Calculated properties

When the Mn_Al^{×} defect in tetragonal YMn2Al2C in P4/mmm (24-site supercell) is calculated with GGA-PBEsol, the density of states within about 0.4 eV of the Fermi energy is 0.638 states/eV per atom, the degree of spin polarisation around E$_{F}$ is -3.00 %, the net spin magnetic moment per cell is 8.785 Bohr magnetons and the highest spin magnetic moment among all atomic sites is 2.021 Bohr magnetons.